DFT results

With r2SCAN+rVV10, we obtain for D022 Al3Nb a density of states within about 0.2 eV of the Fermi level of 0.139 states/eV per atom.

With r2SCAN+rVV10, we obtain for Co3CuAl4 (P4/mmm) a density of states within about 0.2 eV of the Fermi level of 0.338 states/eV per atom.

With TASK, we obtain for the (001) surface of IrK2Cl2Br4 (C2/m, #12) (t_film = 5.8 Å) a density of states within about 0.2 eV of the Fermi level of 0.620 states/eV per atom, a spin polarisation near the Fermi level of -97.99 % and a largest spin moment on one atom of 0.657 μB.

With PBEsol, we obtain for Cr2W3 (P4/mmm, #123) a density of states within about 0.2 eV of the Fermi level of 0.603 states/eV per atom, a shear modulus (Hill average) of 133.2 GPa, a Young's modulus (Hill average) of 348.6 GPa, an elastic constant C11 of 518.6 GPa, an elastic constant C12 of 190.3 GPa and an elastic constant C13 of 199.5 GPa.

Calculations on the (10-10) surface of LaPdCd (P-62m) (13.2 Å film) with vdW-DF-cx yield a density of states within about 0.2 eV of the Fermi level of 0.804 states/eV per atom.

Calculations on InBa (Cmcm, #63) with mTASK yield a density of states within about 0.2 eV of the Fermi level of 0.183 states/eV per atom.

Calculations on the (110) surface of Zn3Cu2Ag (P4/mmm, #123) (t_film = 4.0 Å) with HSE06 (remark: doubtful) yield a density of states within about 0.2 eV of the Fermi level of 0.317 states/eV per atom.

With r2SCAN+SOC, we obtain for the (100) surface of RhV7 (I4/mmm, #139) (t_film = 6.3 Å) a density of states within about 0.2 eV of the Fermi level of 1.281 states/eV per atom.